DFT results

r2SCAN+rVV10 gives a free-standing (-111) film of 8 cation layers cut from monoclinic (P21/c) Hf0.5Zr0.5O2 (Hf and Zr in alternate planes, with 4 × (O replaced by 2 F) on each face per 44 Å² cell) (remark: not checked against measurements) a ⟨q_Bader⟩ of cations in cation layer 7 (numbered from the higher-E_vac side) of 2.68 e and a ⟨q_Bader⟩ of cations in cation layer 8 (numbered from the higher-E_vac side) of 2.73 e.
r2SCAN+rVV10 gives a free-standing (101) film of 8 cation layers cut from polar orthorhombic (Pca21) HfO2 (polar axis c, 1×2 cell, with 1 × (F⁻ added on the positive face and O replaced by F on the negative face) per 73 Å² cell) (remark: not checked against measurements) a ⟨q_Bader⟩ of cations in cation layer 7 (numbered from the surface that P points to) of 2.66 e and a ⟨q_Bader⟩ of cations in cation layer 8 (numbered from the surface that P points to) of 2.61 e.
r2SCAN+rVV10 predicts that a free-standing (101) slab of polar orthorhombic (Pca21) ZrO2 with 8 cation layers (polar axis along c, 3 H2O adsorbed on each surface and 1 H⁺ transferred from the positive to the negative surface per 37 Å² cell) (remark: not checked against measurements) has a ⟨q_Bader⟩ of cations in cation layer 7 (numbered from the surface that P points to) of 2.69 e and a ⟨q_Bader⟩ of cations in cation layer 8 (numbered from the surface that P points to) of 2.68 e.